Calculated properties

gas-phase ion-pair formation e⁻ + Mo(NMe2) → Mo⁺ + NMe2⁻ + e⁻ / B2GP-PLYP-D3(BJ)//ωB97X-D3(BJ) (remark: not checked against measurements) / 0 K thermochemical threshold energy: 8.84 eV
dissociative attachment of a free electron to SbF2Br (gas phase, products SbF2⁻ and Br) / r²SCAN-D4//ωB97X-D3(BJ) (remark: not checked against measurements) / 0 K thermochemical threshold energy: 1.85 eV
gas-phase dissociative electron attachment e⁻ + SnCl2(OEt) → SnCl(OEt) + Cl⁻ / ωB97M-V//ωB97X-D3(BJ) (remark: not checked against measurements) / 0 K thermochemical threshold energy: -1.78 eV
gas-phase ion-pair formation e⁻ + AlMe3(py) → AlMe3⁻ + pyridine⁺ + e⁻, py: pyridine / PBE0-D3(BJ)//ωB97X-D3(BJ) (remark: not checked against measurements) / 0 K thermochemical threshold energy: 10.04 eV
the gas-phase ion-pair formation e⁻ + SiFBr → SiF⁺ + Br⁻ + e⁻ / ωB97M-V//ωB97X-D3(BJ) (remark: not checked against measurements) / 0 K thermochemical threshold energy: 7.86 eV
dissociative electron attachment to gas-phase WO2F yielding O⁻ and WOF / ωB97M-V//ωB97X-D3(BJ) (remark: not checked against measurements) / 0 K thermochemical threshold energy: 5.56 eV
e + PtBr(CO) → CO + PtBr+ + 2e (dissociative ionization, gas phase) / CCSD(T)//ωB97X-D3(BJ) (remark: not checked against measurements) / 0 K thermochemical threshold energy: 11.82 eV
gas-phase dissociative electron attachment e⁻ + PMe2(NHtBu) → PMe(NHtBu) + CH3⁻ / B2GP-PLYP-D3(BJ)//ωB97X-D3(BJ) (remark: not checked against measurements) / 0 K thermochemical threshold energy: 2.89 eV